Simulation summary

Ti3AlC4 (space group Pm-3m) was studied in isotropic Eliashberg theory in r2SCAN, where its r2SCAN superconducting transition temperature from isotropic Eliashberg theory including any spin-orbit correction equals 1.1 K. ScZrN2 (space group P4/mmm) was studied in isotropic Eliashberg theory in r2SCAN, where its r2SCAN superconducting transition temperature from isotropic Eliashberg theory including any spin-orbit correction equals 1.0 K. SrLaIr (space group Pnma, #62) (spin-orbit: if heavy) was studied in Eliashberg theory (on r2SCAN's linear response, with PBEsol's spin-orbit correction), where its r2SCAN superconducting transition temperature from isotropic Eliashberg theory including any spin-orbit correction equals 0.0 K, its superconducting transition temperature from anisotropic Eliashberg theory in r2SCAN, including any correction for spin-orbit coupling equals 0.0 K, its λ_e-ph equals 0.368, its Allen–Dynes logarithmic average frequency equals 7.0 meV, its Sommerfeld constant from r2SCAN with any spin-orbit coupling correction included equals 4.40 mJ/(mol K²) and its λ × mean-squared phonon energy from r2SCAN (SOC correction included, if any) equals 30 meV². Within isotropic Eliashberg theory in r2SCAN, ScZr4N4 (space group C2/m, #12) (spin-orbit: if heavy) is found to have a r2SCAN superconducting transition temperature from isotropic Eliashberg theory including any spin-orbit correction of 5.9 K. Within isotropic Eliashberg theory in r2SCAN, Ti2Ge3Si (space group Amm2, #38) (spin-orbit: if heavy) is found to have a r2SCAN superconducting transition temperature from isotropic Eliashberg theory including any spin-orbit correction of 0.0 K. Y3S4 (space group Cmmm, #65) was studied in isotropic Eliashberg theory in r2SCAN, where its r2SCAN superconducting transition temperature from isotropic Eliashberg theory including any spin-orbit correction equals 0.0 K. BaSrPtZn (space group Amm2, #38) (spin-orbit: if heavy) was studied in Eliashberg theory (on r2SCAN's linear response, with PBEsol's spin-orbit correction), where its r2SCAN superconducting transition temperature from isotropic Eliashberg theory including any spin-orbit correction equals 0.0 K, its superconducting transition temperature from anisotropic Eliashberg theory in r2SCAN, including any correction for spin-orbit coupling equals 0.0 K, its λ_ep (r2SCAN, with any SOC correction) equals 0.33, its ω_log (r2SCAN, with any SOC correction) equals 7.9 meV, its Sommerfeld constant from r2SCAN with any spin-orbit coupling correction included equals 7.29 mJ/(mol K²) and its twice the first moment of the Eliashberg function α²F(ω) equals 32.6 meV². Within isotropic Eliashberg theory in r2SCAN, aluminium diboride (space group P6/mmm, #191) is found to have a r2SCAN superconducting transition temperature from isotropic Eliashberg theory including any spin-orbit correction of 2.7 K. Within isotropic Eliashberg theory in r2SCAN, Mg7In5 (space group Cmmm, #65) (spin-orbit: if heavy) is found to have a r2SCAN superconducting transition temperature from isotropic Eliashberg theory including any spin-orbit correction of 0.3 K. La5Zn2O2 (space group Ima2, #46) was studied in isotropic Eliashberg theory in r2SCAN, where its r2SCAN superconducting transition temperature from isotropic Eliashberg theory including any spin-orbit correction equals 0.7 K. La3As2Se (space group Immm, #71) was studied in isotropic Eliashberg theory in r2SCAN, where its r2SCAN superconducting transition temperature from isotropic Eliashberg theory including any spin-orbit correction equals 0.0 K. Within isotropic Eliashberg theory in r2SCAN, Y2Cu2Si3 (space group Cmcm, #63) (spin-orbit: if heavy) is found to have a r2SCAN superconducting transition temperature from isotropic Eliashberg theory including any spin-orbit correction of 0.0 K.